Computed values

Ca$_2$ScS$_3$ (P$\bar{3}$m1, no. 164); DFT-r2SCAN; visible light transmission (VLT) through a 10 nm film 93 %; width of the energy range where the principal components of Re ε differ in sign 0.62 eV; interband ε$_2$ averaged over 800–2500 nm 4.8